First-principles data

cubic ordered ScAl0.5In0.5 [Fm-3m, no. 225] by HISS => bulk modulus B_0 78 GPa
monoclinic SbNTe [P21/c, no. 14], (001) biaxial strain, ε = +1% by PET-OMat-S+D3(BJ) (machine-learned potential) (remark: doubtful: it relaxed to a cell whose proportions differ from the given one's by over 8%) => E_strain 1.071 meV/atom, direction-averaged in-plane stress σ_ip (positive for tension) 0.032 GPa